Relaxed structures from a DFT study of the gas-phase oxidative addition RhH(PF3)3 + SiH4 → RhH2(SiH3)(PF3)3

They can include metastable forms and fragments. Learned potentials proposed many of the starting structures.

A free molecule (9 F, 5 H, 3 P, 1 Rh and 1 Si atoms, singlet), relaxed in ωB97X-D3(BJ):
19
pbc="F F F"
Rh 0.244 -0.308 0.116
F 0.056 2.428 1.947
P 0.423 1.865 0.537
F 1.826 2.517 0.394
F -0.398 2.866 -0.328
F -1.158 -1.792 2.725
P 0.177 -1.219 2.156
F 1.081 -2.46 2.399
F 0.613 -0.372 3.392
F -2.431 0.801 -1.396
P -1.868 -0.392 -0.569
F -3.029 -0.52 0.466
F -2.277 -1.555 -1.513
H 0.44 -1.769 -0.471
H 1.825 -0.406 0.214
Si 0.997 0.01 -2.118
H -0.095 -0.234 -3.102
H 1.445 1.413 -2.349
H 2.127 -0.871 -2.501
